DFT-r2SCAN gives Ti₃SiC₂ in No. 194 a crystallographic density D_x of 4.51 g/cm^3, a decomposition energy ΔE_d (compound minus competing phases) of -9 meV/atom, an E_coh per atom of 6.59 eV/atom and a DOS at the Fermi level of 0.36 per eV per atom. Experimentally, Ti3SiC2 (P63/mmc) has a density of 4.53 g/cm³ (ceramic).
DFT-r2SCAN gives Cs₂RbYF₆ in No. 2 a crystallographic density D_x of 4.14 g/cm^3, a decomposition energy ΔE_d (compound minus competing phases) of -6 meV/atom and an E_coh per atom of 4.73 eV/atom.
DFT-r2SCAN gives Zr₃Fe in No. 12 a crystallographic density D_x of 6.77 g/cm^3, a decomposition energy ΔE_d (compound minus competing phases) of 77 meV/atom, an E_coh per atom of 5.43 eV/atom and a DOS at the Fermi level of 0.96 per eV per atom.
r2SCAN+rVV10 predicts that K₂AgAs₃Se₆ in No. 14 has a crystallographic density D_x of 4.40 g/cm^3, a decomposition energy ΔE_d (compound minus competing phases) of -11 meV/atom and an E_coh per atom of 3.07 eV/atom.